DFT results

rhombohedral Sr4N2BrI [R-3m, #166], neutral strontium self-interstitial, 32 atoms per supercell, pure elements as reference | BEEF-vdW (remark: doubtful: it includes the strain energy of another functional's geometry) | ΔEf: 5.5 eV
MgIn2HfO6 [R3], neutral Mg vacancy, 40-atom cell, from the pure elements | optB86b-vdW (remark: doubtful: it includes the strain energy of another functional's geometry) | ΔEf: 9.6 eV
orthorhombic iron bismuth oxide FeBiO4 [Cmmm, #65], neutral bismuth-on-iron antisite defect, 24 atoms per supercell, pure elements as reference | PBEsol (remark: doubtful) | ΔEf: 0.9 eV
monoclinic Pb4SeTe3 [Pm, #6], neutral selenium-on-tellurium antisite defect (site 1 of 3), 32 atoms per supercell, pure elements as reference | revTPSS (remark: doubtful: it includes the strain energy of another functional's geometry) | ΔEf: -0.2 eV
monoclinic magnesium mercury zinc telluride Mg2HgZnTe4 [Pm, #6], neutral magnesium self-interstitial, 32 atoms per supercell, pure elements as reference | r2SCAN | ΔEf: -0.4 eV
monoclinic NbW3S6Te2 [Cm, #8], neutral sulfur vacancy (site 3 of 6), 24 atoms per supercell, pure elements as reference | r2SCAN (remark: doubtful: it includes the strain energy of another functional's geometry) | ΔEf: 2.8 eV
trigonal Au-Ag-In-Sn compound Au4Ag5InSn2 [P3m1, #156], neutral tin-on-indium antisite defect, 48 atoms per supercell, pure elements as reference | r2SCAN | ΔEf: 0.4 eV
Ca2Ir2GeSi [P4mm], neutral Ge vacancy, 24-atom cell, from the pure elements | TM (remark: doubtful: it includes the strain energy of another functional's geometry) | ΔEf: 3.1 eV